Simulation summary

r2SCAN predicts that RbGe2N2I3 (Pmmn) (remark: doubtful: it includes the strain energy of another functional's geometry) has a ΔHf of 0.0 eV atom⁻¹. HSE06 predicts that the ruthenium nickel silicide RuNi2Si3 (P4/mmm, No. 123) has a ΔHf of -0.5 eV atom⁻¹. LDA gives the calcium gallium arsenide Ca3Ga2As4 (C2/c, No. 15) (remark: doubtful: it includes the strain energy of another functional's geometry) a ΔHf of -0.9 eV atom⁻¹. PBEsol predicts that GeSi8C (R3m, No. 160) has a ΔHf of 0.2 eV atom⁻¹.